DFT results

Calculations on Ag_Ni in cubic NiMg [Pm-3m] (1 of 16 replaced) with PBEsol yield an a-axis length of 3.029 Å, an average bond length at the dopant site (8 nearest neighbors) of 2.692 Å and an atomic volume change ΔΩ/Ω0 of 1.976 %.